Simulation summary

Q: What does rev-vdW-DF2 give for the surface step SiH3CH3* → CH3* + SiH3* on Si-terminated C54-TiSi2(111) with a preadsorbed CH3CH(CH3)O coverage of 4.4 nm⁻² (slab area 1.36 × 10⁻¹⁴ cm² per cell) (remark: not checked against measurements; the surface itself rearranges; the layer rearranges into a lower form than its reference; an adsorbed state may be short-lived; the layer rearranges into a higher form than its reference, and a lower one may exist; the layer has a lower arrangement that the search missed; the search may have missed a lower arrangement of the layer)?
A: The energy of reaction with all species adsorbed separately is 0.87 eV.

Q: What does r2SCAN+rVV10//rev-vdW-DF2 give for the reaction CH3CH2I* → CH2CH2I* + H* on Ru(0001) precovered with 2.9 PF3 per nm² (1.02 nm² cell) (remark: not checked against measurements; an adsorbed state may be short-lived)?
A: The energy of reaction with all species adsorbed separately is -0.23 eV.

Q: What does RPBE//rev-vdW-DF2 give for the elementary step SiH3Cl* → SiH2Cl* + H* on the Si termination of tetragonal WSi2(112) at 12.1 nm⁻² F precoverage (slab area 1.24 × 10⁻¹⁴ cm² per cell) (remark: not checked against measurements; the surface itself rearranges; an adsorbed state may be short-lived; the layer rearranges into a higher form than its reference, and a lower one may exist; the layer has a lower arrangement that the search missed; the search may have missed a lower arrangement of the layer; may include a further rebuilding of the surface)?
A: The energy of reaction with all species adsorbed separately is 0.08 eV.

Task: estimate the rev-vdW-DF2 result for Zr(C2H5)Br3* + H* → ZrBr3* + C2H6* on Al-terminated D0₂₃-ZrAl3(110) (remark: this method puts whole depositions too far uphill).
Answer: energy of reaction with all species adsorbed separately 0.21 eV

Q: What does rev-vdW-DF2//r2SCAN+rVV10 give for the etch step *TaCl + *Cl → TaCl2(g) (the Ta is an adatom, and takes Cl from the terrace) on Ta(110) whose terrace holds 0.8 Cl atoms per nm² (periodic surface cell, 1.23 nm² in area) (remark: not checked against measurements; its electronic state is in doubt; the open-shell product is less sure)?
A: The ΔE to the separated products is 5.79 eV.

Q: What does RPBE//rev-vdW-DF2 give for the reaction Si2H6* → SiH3SiH2* + H* on Ni-terminated δ-Ni2Si(100) (axes b < a < c) precovered with 13.4 Si per nm² (1.05 nm² cell) (remark: not checked against measurements; the surface itself rearranges)?
A: The energy of reaction with all species adsorbed separately is -1.40 eV.

Task: estimate the rev-vdW-DF2 result for cyclo[C(CH3)(SiCl3)CHCHCHCH](ads) → cyclo[C(CH3)(SiCl2)CHCHCHCH](ads) + Cl(ads) on Si-terminated ZrSi2(021), axes ordered c < a < b (remark: not checked against measurements).
Answer: energy of reaction with all species adsorbed separately -1.18 eV

Task: estimate the r2SCAN+rVV10//rev-vdW-DF2 result for the reaction HCOOH* → HCO* + OH* on Mo(321) precovered with 1.8 acac per nm² (1.67 nm² cell, acac: acetylacetonate) (remark: not checked against measurements; the layer has a lower arrangement that the search missed).
Answer: energy of reaction with all species adsorbed separately -1.98 eV